First-principles data

MoCl3/MoSi2(110) (tetragonal phase, Mo/Si-terminated) by detailed balance with unit sticking on rev-vdW-DF2 (remark: this method missed its lab check on binding energies) → log10 of the desorption rate constant in s⁻¹ (200 °C) -32.1, log10 of the desorption rate constant in s⁻¹ (300 °C) -23.4, log10 of the desorption rate constant in s⁻¹ (400 °C) -17.3
W-site Sb in amorphous WN, mean over sites by r²SCAN (remark: not checked against measurements; a learned potential made the glass; only 2 sites gave a value; sites were chosen for an easy hop of the host's atom) → barrier to hop into a neighbouring W vacancy 0.61 eV
reaction of adsorbed cyclo[C(CHCH)CCHCHCHCH] with adsorbed O to adsorbed cyclo[C(CHCH)CCCHCHCH] and OH on Mo(321) by optB88-vdW//rev-vdW-DF2 (remark: not checked against measurements) → reaction energy (each species adsorbed separately) -0.21 eV
the gas-phase ion-pair formation e⁻ + SnClBr → SnCl⁺ + Br⁻ + e⁻ by PBE0-D3(BJ)//ωB97X-D3(BJ) (remark: not checked against measurements) → thermochemical threshold energy at 0 K 7.32 eV
indium phosphide (InP), Vac_In defect, charge -1, spin 1, about C2v symmetry, nucleus: In with 4 P at 2.53 to 2.59 Å, 4.86 Å from the atom with the most spin, mean of 4 alike by DD-PBE0 on HSE06 geometries (remark: a lower, rearranged state exists; the ground state is unsure; the isotropic part lacks core polarization) → isotropic ¹¹⁵In hyperfine coupling a 12.5 MHz, axial ¹¹⁵In hyperfine coupling b (A∥ = a + 2b) 2.22 MHz
F_O in a-InGaZnO4 (cooling rate 270 K/ps), at an O site originally bonded to Zn at 1.89 Å, Zn at 1.95 Å, Zn at 2.10 Å, In at 2.17 Å, Fermi level at the conduction band minimum, against ½F2 and ½O2 by HISS (remark: a learned potential made the glass; not checked against measurements; one site in one model) → formation energy (charge +1) -0.26 eV
gas-phase dissociative electron attachment e⁻ + RhCp(CO)(PF3) → Rh(CO)(PF3) + Cp⁻ by B2GP-PLYP-D3(BJ)//ωB97X-D3(BJ) (remark: not checked against measurements) → thermochemical threshold energy at 0 K 2.34 eV
pair of neutral Be and Sb atoms in vacuum, lowest electronic state found, spin-unrestricted by scalar-relativistic r2SCAN → expectation value of S² (0.9 Å apart) 0.76, expectation value of S² (1 Å apart) 0.76, expectation value of S² (1.1 Å apart) 0.77, expectation value of S² (1.2 Å apart) 0.77, expectation value of S² (1.3 Å apart) 0.77, expectation value of S² (1.4 Å apart) 0.77
electron-induced loss of a singly charged chlorine cation from gas-phase NFCl leaving neutral NF and 2 free electrons by PBE0-D3(BJ)//ωB97X-D3(BJ) (remark: not checked against measurements) → thermochemical threshold energy at 0 K 15.05 eV
monoclinic hafnium oxide [P21/c], Bi_Hf defect, net spin 0 μB at charge +1 and 1 μB at charge 0 by r²SCAN (remark: one charge is never the lowest (negative U); the host also self-traps holes; such barriers missed their lab check, and real ones can be far lower) → classical capture barrier from the configuration-coordinate curves (hole capture at charge 0) 0.08 eV, Marcus capture barrier (hole capture at charge 0) 0.05 eV
cubic Laves phase LaAl2 [Fd-3m], (110) top surface, current along [1-10], single crystal with fully diffuse surfaces by r2SCAN + a Boltzmann size-effect model (remark: not checked against measurements; its bulk resistivity comes from a calculation that missed its lab check) → square-wire resistivity at 295 K (5 nm wide) 83.9 μΩ cm, square-wire resistivity at 295 K (10 nm wide) 67.1 μΩ cm, square-wire resistivity at 295 K (20 nm wide) 58.9 μΩ cm
the Σ3 (110)/(114)[1-10] asymmetric tilt grain boundary in fcc Ag by PBEsol (remark: not checked against measurements) → work of separation 2.04 J/m²
amorphous Al2O3 with 7.2 OH per nm², reaction O-H* + Zr(NMe2)4 → O-Zr(NMe2)3* + HNMe2 (Zr(NMe2)4 = tetrakis(dimethylamido)zirconium), 1.11 nm² cell by ωB97M-V//r2SCAN+rVV10 (remark: r2SCAN+rVV10 missed its lab check on barriers; crowded by its periodic images; includes a surface proton's move; one patch of a glass that a learned potential made; the slab has a lower form) → activation barrier (from the adsorbed state) 0.34 eV
amorphous SiO2 with 4.1 OH per nm², reaction O-H* + RuO4 → O-RuO3(OH)* at a full inhibitor layer of 1,3-dimethylimidazol-2-ylidene (bound by IMe + H* → C5H9N2*; 0.7 per nm²), 1.45 nm² cell by r2SCAN+rVV10 (remark: not checked against measurements; one patch of a glass that a learned potential made; the slab has a lower form) → transition-state energy (relative to the separated reactants) 0.78 eV, activation barrier (from the adsorbed state) 1.47 eV, shift of the transition-state energy by the inhibitor (inhibited less uninhibited surface, each at its best site) 0.15 eV, reaction energy (from the separated reactants to the adsorbed products) 0.43 eV
ruthenium (Ru), W_Ru defect by RPBE (remark: the same calculation in PBEsol missed its lab check) → lowest principal value of the elastic dipole (positive if it expands the crystal) 4.0 eV, middle principal value of the elastic dipole (positive if it expands the crystal) 4.0 eV, highest principal value of the elastic dipole (positive if it expands the crystal) 5.0 eV
Er-doped tetragonal (P42/nmc) HfO2 with Er on 6.25% of cation sites and compensating vacancies on 1.56% of O sites, clamped to the polar phase's (111) plane at -2% biaxial strain, in its own lowest orientation, one quasi-random Hf30Er2O63 cell by LDA (remark: not checked against measurements; the tetragonal cell is distorted, and is tetragonal only on average) → mean optical permittivity 5.13